Computed values

Task: estimate the PBEsol+DMFT result for the point defect V_{P}^0 in CaCo4P2 (P4_2/mnm) (cell size N_atoms = 28) (remark: doubtful: the result may owe much to the strain of another method's geometry).
Answer: largest lasting moment of a d shell in the paramagnet 0.524 μB and largest instantaneous moment of a d shell 1.495 μB